Calculated properties

With HSE06 on r2SCAN geometries, we obtain for an O atom (bonded to 1 In, 1 Ga and 1 Zn; 3.56 Å from the defect) at an O vacancy (charge +2; the missing O was bonded to 1 In, 1 Ga and 1 Zn; nearest metals Zn at 2.0 Å, In at 2.3 Å, Ga at 2.5 Å, Zn at 3.1 Å and In at 3.3 Å) in amorphous InGaZnO₄ generated with a cooling rate of 270 K/ps (remark: such values missed their lab check; a learned potential made the glass) a C_Q(¹⁷O) of 4.83 MHz.
Calculations on the (305)[010] symmetric tilt grain boundary in C11b WSi2 with RPBE (remark: not checked against measurements; a lower structure may exist) yield a GB energy of 1.864 J/m2.
Calculations on Ca-doped SrTiO₃ perovskite (4 Ca replacing Sr per 8 f.u.) (one quasi-random cell, (001) film at +2% biaxial strain, space group Pm) with r2SCAN+rVV10 (remark: not checked against measurements; for one orientation of the dopants) yield a calculated energy band gap of 2.7 eV.
With r2SCAN+rVV10, we obtain for the reaction ZrCl4 → ZrCl3* + Cl* on a-HfO₂ slab with 6.7 surface OH per nm² (1.19 nm² supercell) (remark: one patch of a glass that a learned potential made) a partial charge of the reacting Hf atom at the transition state from Bader analysis of 2.69 e, a partial charge of the reacting O atom at the transition state from Bader analysis of -1.30 e, a partial charge of the reacting Zr atom at the transition state from Bader analysis of 2.54 e and a partial charge of the reacting Cl atom at the transition state from Bader analysis of -0.76 e.
Calculations on gaseous TiCl(OEt)⁻ (anion of: chloro(ethoxo)titanium) with ωB97M-V//ωB97X-D3(BJ) yield a spin multiplicity of the ground state of 2.
With r2SCAN-D4//PBE0-D3(BJ), we obtain for the gas-phase reaction PH2(NHMe) → PH + MeNH2 (remark: not checked against measurements; the products need a change of spin) a ΔH^‡(298 K), single step of 216.6 kJ/mol.
With B2GP-PLYP-D3(BJ)//ωB97X-D3(BJ), we obtain for the gas-phase ion-pair formation e⁻ + SbCl2(NMe2) → SbCl(NMe2)⁺ + Cl⁻ + e⁻ (remark: not checked against measurements) a 0 K thermochemical threshold energy of 6.66 eV.
With PBEsol on HSE06 geometries, we obtain for the V_Si-N_C associate in 4H-SiC (4H polytype, charge -1, spin 1, on the hexagonal site of C and the quasi-cubic site of Si, about Cs symmetry, nucleus: Si with 4 C at 1.82 to 1.90 Å, 1.82 Å from the atom with the most spin, mean of 2 alike, the lower in isotropic coupling's size of 2 such) a net unpaired spin inside the atomic Voronoi polyhedron of 0.007 electrons.